Computed values

LiAgCl2 (lithium silver chloride) (space group P4/mmm), (110) surface plane, t_film = 5.3 Å by GGA-PBEsol => surface energy 0.14 J/m2
Cd2Hg2MgZn3Se8 (space group Cm) by r2SCAN meta-GGA (remark: doubtful: it includes the strain energy of another functional's geometry) => formation energy -0.73 eV/atom
NaCrSe2 (sodium chromium selenide) (space group R-3m), (11-20) surface plane, t_film = 3.7 Å by SevenNet-0 (machine-learned potential) => surface energy 0.32 J/m2
AlScGaN3 (space group I4mm), Cd substituting for Ga, 1 in 5 by GGA-PBEsol => substitution energy 2.85 eV